Task: estimate the DFT (r2SCAN) result for Pu2Ga3Al (P63/mmc).
Answer: magnetic moment per atom 0.0 μB per atom

Task: estimate the DFT (r2SCAN) result for ScAsO3 (Pnma) (temperature: 300).
Answer: c-axis lattice thermal conductivity at 300 K from the Boltzmann transport equation with r2SCAN 6.01 W m-1 K-1

Q: What does DFT (r2SCAN) give for the (010) surface of LiGaCl4 (P21/c)?
A: The surface formation energy is 0.1 J/m².

Q: What does DFT (r2SCAN) give for BaY3F11 (P-1)?
A: The bulk elastic modulus is 79 GPa.

Q: What does DFT (r2SCAN) give for CaBeSe2 (Fdd2)?
A: The volume is 22 Å³ per atom.

Q: What does r²SCAN with the gap of HSE06, with independent particles give for Sr2InTaO6 (I4/m)?
A: The largest principal static electronic refractive index n(0) is 1.98 and the Wemple–DiDomenico oscillator energy is 9.9 eV.

Task: estimate the hybrid DFT (HSE06) result for BaIn2P2 (P21/m).
Answer: magnetic moment per atom 0.0 μB per atom

Q: What does r²SCAN with the coupling to phonons give for V4GaC3 (P63/mmc)?
A: The Sommerfeld constant from r2SCAN with any spin-orbit coupling correction included is 8.76 mJ/(mol K²).

Task: estimate the DFT (r2SCAN) result for Y2BeO4 (Pnma).
Answer: electronic part of the relative permittivity at the r²SCAN level 3.53

Q: What does r²SCAN+rVV10 give for ScAsS (Pnma)?
A: The volume is 18 Å³ per atom.

Q: What does r²SCAN, from the optical spectrum give for LaGeSb (Cmcm)?
A: The ħω_p (Drude) is 4.55 eV.

Task: estimate the DFT (r2SCAN) result for La2I3Cl3 (Cm).
Answer: formation enthalpy -2.2 eV per atom